{"compound": "amorphous HfO2 with 6.7 OH per nm²", "system": "reaction O-H* + AlMe3 → O-AlMe2* + CH4 (AlMe3 = trimethylaluminium), 1.19 nm² cell, gas at 10 Pa", "method": "transition-state theory on r2SCAN+rVV10", "remark": "not checked against measurements; one patch of a glass that a learned potential made", "Arrhenius activation energy of desorption of the gaseous product (250 °C) [eV]": 0.11, "log10 of the prefactor of desorption of the gaseous product in s⁻¹ (250 °C)": 12.7, "log10 of the rate constant of desorption of the gaseous product in s⁻¹ (250 °C)": 11.7}
{"compound": "SiOCH, modeled as methylated amorphous SiO2 with 2.8 Si-CH3 and 1.4 OH per nm²", "system": "reaction O-H* + Mo(MeCp)(CO)2(NO) → O-Mo(CO)2(NO)* + MeCpH (Mo(MeCp)(CO)2(NO) = dicarbonyl(methylcyclopentadienyl)(nitrosyl)molybdenum), 1.45 nm² supercell, gas pressure 10 Pa", "method": "transition-state theory on ωB97M-V//r2SCAN+rVV10", "remark": "not checked against measurements; one patch of a glass that a learned potential made; the slab may have a lower form", "Arrhenius activation energy of desorption of the gaseous product (250 °C) [eV]": 1.09, "log10 of the rate constant of desorption of the gaseous product in s⁻¹ (250 °C)": 8.0}